Calculated properties

the reaction Mo(CH2CHCH2)Cp(CO)2* + O* → Mo(cyclo[CCHCHCHCH])(CH2CHCH2)(CO)2* + OH* on Mo(110) was studied in RPBE//rev-vdW-DF2, where its activation barrier with respect to the separately adsorbed reactants equals 1.94 eV. the reaction Rh(acac)(CO)2* + H* → Rh(CO)2* + Hacac* on Rh(111) (Hacac: acetylacetone (enol), acac: acetylacetonate) was studied in RPBE//rev-vdW-DF2 (remark: the saddle is only one stage's, and another may be higher; DFT didn't follow the whole path), where its activation barrier with respect to the separately adsorbed reactants equals 1.16 eV. the reaction MoF* + H* → Mo* + HF* on Si-terminated Mo3Si(110) was studied in optB88-vdW//rev-vdW-DF2 (remark: the same calculation in rev-vdW-DF2 missed its lab check; the saddle is only one stage's, and another may be higher; DFT didn't follow the whole path), where its activation barrier with respect to the separately adsorbed reactants equals 1.53 eV. the reaction TaF$_5$* + AlH$_3$* → AlH$_3$F* + TaF$_4$* on the Al-terminated Al$_3$Ta(110) surface was studied in RPBE//rev-vdW-DF2, where its activation barrier with respect to the separately adsorbed reactants equals 0.34 eV. the reaction Ru(chd)(CO)3* + O* → Ru(CO)3* + cyclo[CH(O)CH2CH2CHCHCH]* on Ru(0001) precovered with 7.5 O per nm² (1.59 nm² cell, chd: 1,3-cyclohexadiene) was studied in optB88-vdW//rev-vdW-DF2 (remark: the same calculation in rev-vdW-DF2 missed its lab check on clean surfaces' barriers; the barrier may be too high, as the path starts above the reactants' lowest state; only an estimate, as no saddle converged), where its activation barrier with respect to the separately adsorbed reactants equals 3.19 eV. CH$_3$N(CH$_3$)CH$_2$C(CH$_2$)O* + O* -> CH$_3$N(CH$_3$)CHC(CH$_2$)O* + OH* on Cu (111) was studied in RPBE//rev-vdW-DF2, where its activation barrier with respect to the separately adsorbed reactants equals 0.61 eV. Al(CH$_3$CH(CH$_2$)CH$_3$)3(ad) + ScCl$_3$(ad) → Al(CH$_3$CH(CH$_2$)CH$_3$)3Cl(ad) + ScCl$_2$(ad) on Al$_3$Sc(111) (Al/Sc-terminated) was studied in optB88-vdW//rev-vdW-DF2 (remark: the same calculation in rev-vdW-DF2 missed its lab check; only an estimate, as no saddle converged), where its activation barrier with respect to the separately adsorbed reactants equals 1.03 eV. the reaction Ti(N(CH3)2)2Cl* + AlH(CH3)2Cl* → Ti(N(CH3)2)2(CH3)Cl* + AlH(CH3)Cl* on Al-terminated Al3Ti(110) was studied in rev-vdW-DF2 (remark: this method missed its lab check), where its activation barrier with respect to the separately adsorbed reactants equals 0.87 eV. Within rev-vdW-DF2, the reaction Ti(CH3CH(CH2)CH3)Br3* + H* → TiBr3* + CH3CH(CH3)CH3* on Al-terminated γ-TiAl(110) (remark: this method missed its lab check; a much lower path may exist) is found to have an activation barrier with respect to the separately adsorbed reactants of 1.29 eV. the reaction Ta(NH2)F4* + H* → Ta(NH2)F3* + HF* on N-terminated ε-TaN(10-11) was studied in r2SCAN+rVV10//rev-vdW-DF2 (remark: the same calculation in rev-vdW-DF2 missed its lab check; a reactant or product has no intact minimum), where its activation barrier with respect to the separately adsorbed reactants equals 2.54 eV. cyclo[C(CHCH$_3$)CHCHCHCH]* + O* → cyclo[C(CHCH$_2$)CHCHCHCH]* + OH* on Ir(211) was studied in optB88-vdW//rev-vdW-DF2 (remark: the same calculation in rev-vdW-DF2 missed its lab check), where its activation barrier with respect to the separately adsorbed reactants equals 1.32 eV. CH$_3$CN* + O* -> CH$_2$CN* + OH* on W (110) was studied in r2SCAN+rVV10//rev-vdW-DF2 (remark: the same calculation in rev-vdW-DF2 missed its lab check), where its activation barrier with respect to the separately adsorbed reactants equals 2.01 eV.